First-principles data

With HISS, we obtain for the (11-20) facet of Mg₂SeTe (space group R-3m, rhombohedral) (t_film = 6.0 Å) an electron affinity of 4.19 eV. Calculations on the (11-20) facet of CaZnOS (space group P6₃mc, hexagonal) (t_film = 7.5 Å) with DFT (r2SCAN) yield an electron affinity of 2.02 eV. With HSE06+D3(BJ), we obtain for a sheet of Th2S2SeH2 (space group R-3m) (1 layer) an electron affinity of 4.21 eV. With hybrid DFT (HSE06), we obtain for a (110)-cut slab of Bi₃SbS₆ (around 8 Å in thickness, indices relative to the ordered structure's axes) an electron affinity of 4.21 eV. With SCAN, we obtain for the (100) surface of KHBr2 (space group I4/mcm) (3.6 Å film) an electron affinity of 1.61 eV. With r²SCAN+D3(BJ)-ATM, we obtain for the neutral point defect V_O in a sheet of H₃OBr (35-atom supercell) (remark: doubtful) an electron affinity of 1.87 eV. Calculations on the (010) facet of Ag₂HgSnS₃Te (space group Cm, monoclinic) (t_film = 12.3 Å) with hybrid DFT (HSE06) yield an electron affinity of 4.80 eV. With DFT (r2SCAN), we obtain for the (110) surface of NaBH3 (space group P-1) (11.2 Å film) an electron affinity of 0.45 eV. Calculations on the (100) facet of In₃NP₂ (space group Imm2, orthorhombic) (t_film = 7.9 Å) with DFT (PBEsol) yield an electron affinity of 4.32 eV. With DFT (r2SCAN), we obtain for the (110) surface of Mg2GeSiN4 (space group Pmn21) (8.4 Å film) an electron affinity of 2.45 eV. Calculations on a two-dimensional structure of SnTeS₄ with DFT (r2SCAN) yield an electron affinity of 5.10 eV. Calculations on the (001) surface of MnCO3 (space group P2/c) (11.6 Å film) with hybrid DFT (HSE06) (remark: not the ground state) yield an electron affinity of 2.16 eV.